Simulation summary

At the PBE0-D3(BJ)//ωB97X-D3(BJ) level, the gas-phase formation of Co(C2H5)Cl and Zn(C2H5)Cl from CoCl2 and Zn(C2H5)2 via ligand exchange (remark: not checked against measurements) shows a reaction enthalpy ΔHr (298 K) of -2.7 kJ mol⁻¹.